Calculated properties

| compound | symmetry | functional | result |
|---|---|---|---|
| monoclinic AmTiO3Cl | C2/m | r2SCAN | energy above hull 0.0 meV/atom; cohesive energy 5.96 eV/atom; density 6.61 g/cm³; formation energy with spin-orbit coupling -3.184 eV/atom |
| rhombohedral In2GaNpCl6 | R3 | r2SCAN+U | electrons per atom (filled shells, Np 6d) 1.6; electrons per atom (filled shells, Np 5f) 4.2; band centre from the valence band top (filled shells, Np 5f) -0.31 eV; electrons per atom (filled shells, Cl 3p) 5.4; band centre from the valence band top (filled shells, Cl 3p) -3.23 eV |
| rhombohedral K2Pb(BO3)2 | R-3m | r2SCAN | hole mass (in the ab plane) 1.1 m_e; hole mass (along c) 28 m_e |
| LaRuRhGa2 | I-4m2 | r2SCAN | reflectance (450 nm) 44 %; reflectance (550 nm) 58 %; reflectance (633 nm) 58 %; reflectance (650 nm) 58 % |
| Eu3VO6 | Cmc21 | r2SCAN | nearest neighbours (V–O) 1.73 Å; nearest neighbours (Eu–O) 2.24 Å |
| Nb2PtSe2S4 | C2/m | r2SCAN+rVV10 | computed band gap with spin-orbit coupling 0.00 eV |
| cubic Rb2SrPbF6 | Fm-3m | r2SCAN | energy of formation -3.12 eV/atom |
| monoclinic PdAu3Zn2 | C2/m | r2SCAN | interband ε2 (3 eV) 6.9; interband ε2 (5 eV) 5.0 |